## AuBi [P63/mmc], (10-10) surface, 11.9 Å film
PET-OMat-S (machine-learned potential) results
surface energy per unit area: 0.33 J m⁻²

## IrCu3Al6 [P3m1, #156], (11-20) face, film 6.2 angstroms in thickness
PET-OMAD-S (machine-learned potential) results
surface energy per unit area: 1.37 J m⁻²

## MgPbSe2 [C2/m, #12], (100) face, film 16.2 angstroms in thickness
r²SCAN+rVV10 results
remark: doubtful: it includes the strain energy of another functional's geometry
surface energy per unit area: 0.76 J m⁻²

## ZrAu [P4/nmm, #129], (110) face, film 12.4 angstroms in thickness
r2SCAN meta-GGA results
surface energy per unit area: 1.52 J m⁻²

## TiV5 [Cmmm, #65], (100) face, film 8.6 angstroms in thickness
HSEsol results
remark: doubtful: it includes the strain energy of another functional's geometry
surface energy per unit area: 2.53 J m⁻²

## ZrRhAg2 [I4/mmm, #139], (100) face, film 5.7 angstroms in thickness
SG4 results
surface energy per unit area: 2.08 J m⁻²

## NbNiCuAl [F-43m, #216], (110) face, film 4.2 angstroms in thickness
r2SCAN meta-GGA results
surface energy per unit area: 1.99 J m⁻²

## Ti3Nb2C4 [C2/m, #12], (001) face, film 19.6 angstroms in thickness
HISS results
remark: doubtful: it includes the strain energy of another functional's geometry
surface energy per unit area: 2.70 J m⁻²

## CaNiGe [P4/nmm, #129], (100) face, film 10.3 angstroms in thickness
HSE06 hybrid DFT results
remark: doubtful: it includes the strain energy of another functional's geometry
surface energy per unit area: 0.92 J m⁻²

## W5Mo4 [C2/m, #12], (100) face, film 4.7 angstroms in thickness
r2SCAN meta-GGA results
surface energy per unit area: 4.01 J m⁻²

## Ag5Al4 [I4/mmm, #139], (110) face, film 12.3 angstroms in thickness
r²SCAN+rVV10 results
surface energy per unit area: 1.21 J m⁻²

## BaGeOsO6 [P312], (11-20) surface, 7.7 Å film
r2SCAN meta-GGA results
surface energy per unit area: 0.50 J m⁻²